Computed values

BaRh$_4$Sn$_6$ in I$\bar{4}$2m, No. 121, (001) surface, d$_{slab}$ = 4.8 Å; HSE06; WF 4.5 eV
Ti$_6$CO$_2$ in Pnnm, No. 58, (001) surface, d$_{slab}$ = 4.4 Å; r²SCAN+D3(BJ)-ATM; WF 3.3 eV